Simulation summary

Formula & System & Functional & Remark & Quadrupole coupling C_Q of ⁷¹Ga [MHz] & Field-gradient asymmetry η \\
\hline
low-density amorphous InGaZnO$_4$ (5.53 g/cm³) & Ga atom (bonded to 4 O; 3.61 Å from the defect) at an O vacancy (charge +2; the missing O was bonded to 3 In and 1 Ga; nearest metals Ga at 2.1 Å, In at 2.3 Å, In at 2.6 Å, In at 2.6 Å and Ga at 3.3 Å) & r2SCAN & such values missed their lab check; a learned potential made the glass; includes a lasting rearrangement of the glass; the sign means little, as η is near 1 & -27.7 & 0.99 \\